First-principles data

Se₄SnTa in P3̄m1 by vdW-DF (remark: doubtful) -> electronic density of states near the Fermi level (within about 0.4 eV) 0.550 states/eV per atom
Al₂As₂In₂PSb in Pm, Si_As center (site 2 of 2), 12.5% Si substitution by PBE -> unit-cell edge length a 6.040 Å, b-axis length 4.228 Å, c-axis length 8.494 Å, average bond length at the dopant site (4 nearest neighbors) 2.556 Å, ΔV/V (per-atom volumes) -0.246 %
zinc blende ClCu in F4̄3m by HSE06 -> calculated minimum direct band gap 2.397 eV; vs observed: band gap = 3.4 eV (direct)
Cd₃Mg₂Te₆Zn in P2, Ga_Cd center (site 1 of 2), site fraction 1/6 by PBE -> unit-cell edge length a 6.541 Å, b-axis length 6.528 Å, c-axis length 10.23 Å, average bond length at the dopant site (4 nearest neighbors) 2.827 Å, ΔV/V (per-atom volumes) 0.010 %
MnSi₂Ti in Pmn2₁, (100) surface, 3.8 Å thick layer by PBEsol -> surface energy per unit area 2.07 J m-2
HfO₈TiZr₂ in Cmm2, V_O⁰ center (site 2 of 4), 24-site supercell by PBEsol -> mean outward displacement of first-shell atoms from the defect site 0.118 Å, greatest distance moved by any host atom 0.160 Å
C₅Hf₆ in C2/m by PBEsol (remark: doubtful: it includes the strain energy of another functional's geometry) -> ΔEf -1.02 eV atom⁻¹
ordered SnS₁.₅Se₀.₅ in P1 by PBEsol -> εs 11.1